Computed values

With r²SCAN+rVV10, we obtain for one Pd atom on free-standing monolayer 1H-MoS2 with a 21.8° tilt boundary of pentagons and heptagons, with S-S bonds (remark: not checked against measurements; assumes that the spin changes freely; leaving the opening costs more) a through-sheet diffusion barrier from the deepest site of 1.24 eV.

With r²SCAN, we obtain for a tin-on-gallium substitution adjacent to an oxygen monovacancy (Sn(Ga)–V(O)) in β-gallium(III) oxide (+1 charge state, on the oxygen site coordinated by 3 Ga at 1.84 to 1.94 Å and the gallium site coordinated by 4 O at 1.84 to 1.87 Å) (remark: such values missed their lab check) a ΔE_B(O 1s) relative to the perfect crystal (initial state, mean of 2 atoms 2.4 Å from the defect centre) of 0.20 eV, an initial-state shift in O 1s core-electron binding energy (ΔCEBE) from its perfect-crystal value, for a single atom 2.6 Å from the defect center of 0.15 eV, a mean O 1s BE shift vs. defect-free bulk in the initial-state approximation (2 atoms 3.0 Å from the defect centre, lower-valued of 2 groups at this distance) of 0.39 eV, an oxygen 1s initial-state chemical shift in binding energy, referenced to the perfect lattice and averaged over the 2 atoms in the higher-valued of 2 distinct sets lying 3.0 Å from the centre of the defect of 0.59 eV, a ΔE_B(O 1s) relative to the perfect crystal (initial state, mean of 2 atoms 3.1 Å from the defect centre) of 0.43 eV and an initial-state shift in O 1s core-electron binding energy (ΔCEBE) from its perfect-crystal value, for a single atom 3.2 Å from the defect center of 0.79 eV.

Calculations on an O atom (bonded to 1 Ga and 3 Zn; 3.93 Å from the defect) at interstitial H (charge +1; as a hydroxyl; nearest metals Ga at 2.4 Å, Zn at 2.4 Å, Zn at 2.6 Å, Ga at 3.2 Å and Zn at 3.4 Å) in amorphous In-Ga-Zn oxide (In:Ga:Zn = 1:3:6) with r²SCAN (remark: not checked against measurements; a learned potential made the glass; without the cell's charged background, about 0.2 eV higher per unit of positive charge; with the core hole its sign may differ) yield an initial-state ΔBE(O 1s) vs. the O mean in the defect-free film of 0.63 eV and an initial-state O 1s core-level binding energy shift relative to the same atom in the defect-free structure of 0.54 eV.

Calculations on interstitial palladium (Pdᵢ) in t-zirconium dioxide with r²SCAN yield a shortest Pd–O bond length, q = 0 of 2.22 angstrom.

With DD-PBE0 on r²SCAN geometries, we obtain for a single Mg atom inserted into an amorphous SiCN:H network with 39 at.% H (charge +2, Fermi level at the gap centre, ⟨lowest-energy site⟩ averaged over the simulation cells) (remark: not checked against measurements; the glass is a bond-switching model; the glass settled further in some cells) a solution energy relative to a free magnesium atom of -0.34 eV.

With RPBE, we obtain for C2H4 adsorbed on bare Cu(111) (coverage 1.14 per nm², intact) a minimum C-Cu distance between adsorbate C and surface Cu of 2.38 angstrom.

With optB88-vdW//rev-vdW-DF2, we obtain for an adlayer of atomic O on N-terminated ε-TaN(10-11) (1.12 nm² cell) (remark: not checked against measurements; the surface itself rearranges; lies above a mixture of thinner and denser layers in rev-vdW-DF2) an average formation energy per adsorbate with respect to O₂ gas, 14.3 adsorbates/nm² of -3.19 eV.

With LDA, we obtain for perovskite BaSnO3 ((111) film at 0% biaxial strain, space group R-3c, pseudocubic axes a ≤ b ≤ c) (remark: not checked against measurements; its symmetry isn't settled) an a-axis lattice constant of 4.085 angstrom, a cell length b of 4.085 angstrom, a lattice parameter c of 4.085 angstrom, a V/f.u. of 68.15 Å3 and a mean bridging-anion bond angle between neighbouring octahedra of 176.1 degrees.

With r²SCAN+rVV10, we obtain for tetrakis(tert-butoxo)hafnium adsorbed on a full inhibitor layer of trimethoxy(propyl)silane (bound by Si(nPr)(OMe)3 + H* → SiC5H13O2* + CH4O; 2.5 per nm²) on a-HfO₂ with an OH site density of 6.7 sites/nm² (1.19 nm² surface unit cell) (remark: not checked against measurements; crowded by its periodic images; one patch of a glass that a learned potential made) a molecular ΔE_ads (negative for binding) of -0.92 eV.

Calculations on the aqueous cleavage of the Ge-O bond of Ge(OH)3-OSi(OH)3 (a cluster model of SiGe's oxide) by H2O2 (keeping its O-O bond) (3 additional explicit water molecules, 1 M etchant, associative mechanism) with ωB97M-V/SMD//B3LYP-D4 (remark: this method missed its lab check) yield a gas-phase electronic energy component of the Gibbs free energy of activation at 25 °C of -56.6 kJ/mol, a solvation contribution to the Gibbs free energy of activation (implicit solvent, 25 °C) of 38.1 kJ/mol, a zero-point energy contribution to the Gibbs free energy of activation at 25 °C of 10.1 kJ/mol, a ΔH_therm contribution to ΔG‡(25 °C) of -3.5 kJ/mol and a -TΔS term in the Gibbs free energy barrier at 25 °C of 62.8 kJ/mol.

Calculations on a Si dangling bond (backed by two Si and one O) (charge +1; 1.0 Å into the Si from the Si/SiO2 interface at the channel's upper face; nearest its centre are Si at 0.0 Å, O at 1.6 Å and Si at 2.3 Å) in a stack of HfO2/SiO2 on Si(001) (model 2) with PBEsol on HSE06 geometries (remark: atoms' shifts narrowly missed their lab check; one small model of the interface) yield an initial-state contribution to the defect-induced Si 2p binding-energy shift ΔE_B of an individual atom 3.9 Å from the defect center (algebraically lower of 2 distinct shifts at that distance) of 0.31 eV, a defect-induced ΔE_B(Si 2p) (initial state, one atom 3.9 Å from the defect center, higher of 2 distinct values there) of 0.39 eV, a change in initial-state O 1s binding energy caused by the defect at one atom 3.9 Å from its centre of 0.27 eV, an initial-state contribution to the defect-induced Si 2p binding-energy shift ΔE_B of an individual atom 4.0 Å from the defect center (algebraically lower of 2 distinct shifts at that distance) of 0.29 eV, a defect-induced ΔE_B(Si 2p) (initial state, one atom 4.0 Å from the defect center, higher of 2 distinct values there) of 0.41 eV and a change in initial-state O 1s binding energy caused by the defect at one atom 4.1 Å from its centre of 0.28 eV.

Calculations on SiOBr⁺ → O⁺ + SiBr in the gas phase with ωB97M-V//ωB97X-D3(BJ) (remark: not checked against measurements) yield a dissociation energy D_0 of 10.30 eV.

With ωB97M-V//ωB97X-D3(BJ), we obtain for gas-phase C₂H₄ elimination from GaH₃(C₂H₄)⁻ yielding GaH₃⁻ (remark: not checked against measurements) a dissociation energy D_0 of 0.57 eV.

Calculations on an O atom (bonded to 1 In, 1 Ga and 2 Zn; 2.60 Å from the defect) at interstitial H (charge -1; as H on metal; nearest metals Ga at 1.6 Å, In at 2.5 Å, In at 2.8 Å, In at 3.1 Å and Ga at 3.2 Å) in amorphous InGaZnO4 with r²SCAN (remark: not checked against measurements; a learned potential made the glass; usually not the lowest form at this charge; without the cell's charged background, about 0.2 eV higher per unit of positive charge; with the core hole its sign may differ) yield an initial-state ΔBE(O 1s) vs. the O mean in the defect-free film of -0.04 eV and an initial-state O 1s core-level binding energy shift relative to the same atom in the defect-free structure of -0.28 eV.

Calculations on La₆Ge₃I₅ (C2/m) (relaxed using the r2SCAN functional, b the shortest axis and a the longest) with r²SCAN + Boltzmann transport with a constant mean free path (remark: this method missed its lab check; without dispersion, so weakly bound layers or chains may lie too far apart; so anisotropic that a polycrystal's value can lie far from the mean) yield an effective carrier density derived from the magnitude of the averaged Hall coefficient at 295 K of 0.257 ×10²² cm⁻³ and a Hall mobility per nm of mean free path at 295 K of 3.35 cm²/Vs.

With ωB97M-V/SMD//B3LYP-D4, we obtain for the combined attack of HF(aq) and H₃O⁺(aq) that cleaves the Si–N bond in silicon nitride modeled as the cluster Si(NH₂)F₂-NH₂ (3 extra explicit H2O, [preassociated etchant] = 1 M, associative mechanism) (remark: this method missed its lab check) a relative Gibbs energy of the pre-reactive complex (25 °C, separated reactants as zero) of 15.1 kJ/mol, a free energy of intermediate 1 (adduct) at 25 °C with respect to the separated reactants of -55.3 kJ/mol, a ΔG(IM2) relative to isolated reactants (adduct, T = 25 °C) of -58.6 kJ/mol, a relative Gibbs energy of intermediate 3 (adduct, 25 °C, separated reactants = 0) of -89.1 kJ/mol, a Gibbs energy ΔG of transition state 3 (silicon–oxygen bond formation) at 25 °C with respect to the reactants at infinite separation of -83.6 kJ/mol and a Gibbs free energy of the fourth intermediate (adduct) relative to the separated reactants at 25 °C of -142.7 kJ/mol.